Simulation summary

## low-density a-InGaZnO₄ (ρ = 5.53 g/cm³), Zn atom (bonded to 4 O and 1 H; to 4 O without the defect; 1.71 Å from the defect) at interstitial H (charge -1; as H on metal; nearest metals Zn at 1.6 Å, Zn at 1.7 Å, Zn at 2.9 Å, Zn at 3.1 Å and In at 3.3 Å)
LAK on r²SCAN geometries results
remark: such values missed their lab check; a learned potential made the glass; usually not the lowest form at this charge
C_Q(⁶⁷Zn): -12.7 MHz

## amorphous In-Ga-Zn oxide (In:Ga:Zn = 2:1:1), Zn atom (bonded to 4 O at 1.88 to 2.00 Å), defect-free, quenched sample 4
r2SCAN results
remark: such values missed their lab check; a learned potential made the glass
C_Q(⁶⁷Zn): 16.1 MHz
quadrupole asymmetry parameter η: 0.76

## amorphous In-Ga-Zn-O (In:Ga:Zn = 1:1:4), Zn atom (bonded to 4 O; 2.45 Å from the defect) at interstitial H (charge +1; as a hydroxyl; nearest metals Zn at 2.4 Å, Ga at 2.5 Å, Zn at 2.7 Å, Zn at 2.7 Å and Zn at 2.7 Å)
HSE06 on r²SCAN geometries results
remark: such values missed their lab check; a learned potential made the glass; includes a lasting rearrangement of the glass; the sign means little, as η is near 1
C_Q(⁶⁷Zn): -16.8 MHz

## amorphous In-Ga-Zn-O (In:Ga:Zn = 5:1:6), Zn atom (bonded to 4 O; 3.92 Å from the defect) at an O vacancy holding one H (charge -1; as H on metal; the missing O was bonded to 1 In, 1 Ga and 1 Zn; nearest metals In at 1.7 Å, In at 2.0 Å, In at 2.3 Å, Zn at 2.3 Å and Zn at 3.7 Å)
r2SCAN results
remark: such values missed their lab check; a learned potential made the glass; the structure isn't a minimum in HSE06; metals trap two of the electrons, and in HSE06 such forms are almost never as stable as charge +1
C_Q(⁶⁷Zn): -18.4 MHz
quadrupole asymmetry parameter η: 0.43

## a-GaZnO (Ga:Zn = 1:1), Zn atom (bonded to 4 O; to 5 O without the defect; 3.95 Å from the defect) at interstitial H (charge -1; as a hydroxyl; nearest metals Ga at 2.4 Å, Zn at 2.4 Å, Zn at 2.7 Å, Zn at 3.1 Å and Zn at 3.2 Å)
LAK on r²SCAN geometries results
remark: such values missed their lab check; a learned potential made the glass; metals trap two of the electrons, and in HSE06 such forms are almost never as stable as charge +1; includes a lasting rearrangement of the glass; the sign means little, as η is near 1
C_Q(⁶⁷Zn): 22.1 MHz

## a-InZnO (In:Zn = 1:1), Zn atom (with a share of the trapped electrons; neighbours O at 2.00, 2.03 and 2.24 Å; nearest metal Zn at 2.64 Å; 1.71 Å from the defect) at an O vacancy (charge 0; the missing O was bonded to 1 In and 3 Zn; nearest metals Zn at 1.5 Å, Zn at 1.7 Å, Zn at 1.7 Å, Zn at 2.7 Å and In at 3.0 Å)
r2SCAN results
remark: such values missed their lab check; a learned potential made the glass; it may ionize in a larger cell; includes a lasting rearrangement of the glass
C_Q(⁶⁷Zn): 23.0 MHz
quadrupole asymmetry parameter η: 0.59

## amorphous In-Ga-Zn-O (In:Ga:Zn = 5:1:3), Zn atom (bonded to 3 O at 1.84 to 1.95 Å), defect-free, quenched sample 1
r²SCAN with semicore states results
remark: such values missed their lab check; a learned potential made the glass
C_Q(⁶⁷Zn): 56.2 MHz

## amorphous In-Ga-Zn-O (In:Ga:Zn = 2:1:2), Zn atom (bonded to 5 O; 3.61 Å from the defect) at an O vacancy (charge 0; the missing O was bonded to 1 In, 1 Ga and 2 Zn; nearest metals Zn at 1.5 Å, Ga at 1.7 Å, In at 1.9 Å, Zn at 2.6 Å and Zn at 3.6 Å)
LAK on r²SCAN geometries results
remark: such values missed their lab check; a learned potential made the glass
C_Q(⁶⁷Zn): 15.4 MHz

## amorphous In-Ga-Zn-O (In:Ga:Zn = 1:3:2), Zn atom (bonded to 4 O; 2.74 Å from the defect) at interstitial H (charge -1; as a hydroxyl; nearest metals Ga at 2.4 Å, Zn at 2.5 Å, Zn at 2.5 Å, Zn at 2.7 Å and Ga at 2.7 Å)
LAK on r²SCAN geometries results
remark: such values missed their lab check; a learned potential made the glass; metals trap two of the electrons, and in HSE06 such forms are almost never as stable as charge +1; includes a lasting rearrangement of the glass; the sign means little, as η is near 1
C_Q(⁶⁷Zn): 8.4 MHz

## a-InZnO (In:Zn = 1:5), Zn atom (bonded to 4 O; 3.69 Å from the defect) at an O vacancy holding two H (charge +2; as one H on metal and a hydroxyl; the missing O was bonded to 3 In; nearest metals In at 2.1 Å, In at 2.2 Å, In at 2.9 Å, Zn at 3.5 Å and In at 3.6 Å)
r2SCAN results
remark: such values missed their lab check; a learned potential made the glass
C_Q(⁶⁷Zn): -17.8 MHz
quadrupole asymmetry parameter η: 0.52

## amorphous In-Ga-Zn-O (In:Ga:Zn = 1:3:6), Zn atom (bonded to 4 O at 1.93 to 2.09 Å), defect-free, quenched sample 1
LAK on r²SCAN geometries results
remark: such values missed their lab check; a learned potential made the glass
C_Q(⁶⁷Zn): 20.5 MHz

## a-InZnO (In:Zn = 1:3), Zn atom (bonded to 4 O; 3.62 Å from the defect) at an O vacancy (charge 0; the missing O was bonded to 1 In and 3 Zn; nearest metals Zn at 1.7 Å, Zn at 1.9 Å, In at 2.2 Å, Zn at 2.4 Å and Zn at 3.1 Å)
LAK on r²SCAN geometries results
remark: such values missed their lab check; a learned potential made the glass; it may ionize in a larger cell; the sign means little, as η is near 1
C_Q(⁶⁷Zn): 15.7 MHz

## amorphous In-Ga-Zn-O (In:Ga:Zn = 3:1:2), Zn atom (bonded to 5 O; 2.51 Å from the defect) at interstitial H (charge -1; as a hydroxyl; nearest metals Zn at 2.4 Å, Zn at 2.4 Å, Zn at 2.5 Å, In at 2.8 Å and In at 2.9 Å)
LAK on r²SCAN geometries results
remark: such values missed their lab check; a learned potential made the glass; metals trap two of the electrons, and in HSE06 such forms are almost never as stable as charge +1
C_Q(⁶⁷Zn): 17.1 MHz

## amorphous In-Ga-Zn-O (In:Ga:Zn = 1:2:1), Zn atom (bonded to 5 O; 2.50 Å from the defect) at interstitial H (charge +1; as a hydroxyl; nearest metals Zn at 2.4 Å, Zn at 2.5 Å, Zn at 2.7 Å, Ga at 3.1 Å and Ga at 3.1 Å)
r2SCAN results
remark: such values missed their lab check; a learned potential made the glass
C_Q(⁶⁷Zn): 14.1 MHz
quadrupole asymmetry parameter η: 0.26

## amorphous In-Ga-Zn-O (In:Ga:Zn = 1:1:2), Zn atom (bonded to 3 O; 3.24 Å from the defect) at an O vacancy holding one H (charge -1; as H on metal; the missing O was bonded to 2 Ga and 1 Zn; nearest metals Ga at 1.6 Å, Zn at 2.0 Å, In at 3.0 Å, Zn at 3.2 Å and Zn at 3.4 Å)
r2SCAN results
remark: such values missed their lab check; a learned potential made the glass; it may ionize in a larger cell; metals trap two of the electrons, and in HSE06 such forms are almost never as stable as charge +1; includes a lasting rearrangement of the glass; the sign means little, as η is near 1
C_Q(⁶⁷Zn): 47.1 MHz
quadrupole asymmetry parameter η: 0.98

## a-GaZnO (Ga:Zn = 1:5), Zn atom (bonded to 5 O; to 4 O without the defect; 3.98 Å from the defect) at an O vacancy holding one H (charge +1; as H on metal; the missing O was bonded to 2 Ga and 1 Zn; nearest metals Ga at 1.7 Å, Zn at 1.8 Å, Ga at 3.0 Å, Zn at 3.5 Å and Zn at 3.5 Å)
HSE06 on r²SCAN geometries results
remark: such values missed their lab check; a learned potential made the glass; includes a lasting rearrangement of the glass
C_Q(⁶⁷Zn): -11.9 MHz

## a-InZnO (In:Zn = 1:2), Zn atom (bonded to 4 O at 1.89 to 2.04 Å), defect-free, quenched sample 2
HSE06 on r²SCAN geometries results
remark: such values missed their lab check; a learned potential made the glass
C_Q(⁶⁷Zn): -18.2 MHz